Computed values

adsorbate-free Mo (110) facet, surface Mo atom (bonded to 10 Mo, and to N of the adsorbate; 0.1 Å above the adsorbate-free surface's top heavy atom) beside intact adsorbed SiH2(NMe2)2, adsorbate coverage of 0.89 per nm² / PBEsol ΔSCF on r²SCAN+rVV10 geometries (remark: its lab check passed, but had no case like this) / Mo 3d5/2 binding energy (referenced to the Fermi level, calibrated to one measured line): 227.83 eV / ΔBE(Mo 3d5/2) vs. the substrate peak: -0.07 eV